{"compound": "intermetallic Li₃CoNi₃Al₇", "space_group": "R3m, No. 160", "method": "r2SCAN, with faces that a learned potential relaxed and DFT didn't", "nanoparticle formation energy ΔE_f at a size of 5 nm, using slab models relaxed only with a machine-learned interatomic potential [eV per atom]": -0.315}
{"compound": "intermetallic CaMgCd₄", "space_group": "P6/mmm, No. 191", "method": "r2SCAN, with faces that a learned potential relaxed and DFT didn't", "nanoparticle formation energy ΔE_f at a size of 5 nm, using slab models relaxed only with a machine-learned interatomic potential [eV per atom]": -0.086}